Calculations on triclinic W₂Ag₂O₇ in P1̄ with DFT-r2SCAN yield an average atomic basin volume of silver from Bader analysis of 18.1 Å³, an average atomic basin volume of tungsten from Bader analysis of 9.3 Å³ and an average atomic basin volume of oxygen from Bader analysis of 13.6 Å³.

With DFT-r2SCAN, we obtain for monoclinic PuBaK₂O₆ in P2₁/c an average atomic basin volume of potassium from Bader analysis of 19.6 Å³, an average atomic basin volume of barium from Bader analysis of 24.8 Å³, an average atomic basin volume of plutonium from Bader analysis of 12.4 Å³ and an average atomic basin volume of oxygen from Bader analysis of 16.8 Å³.